DFT results

* o-HfO2(110) surface (Pca2_1), d_slab = 3.6 Å: HSE06 electron affinity (EA) 1.7 eV; vs lab value: HfO2 (phase not stated): electron affinity = 2.5 eV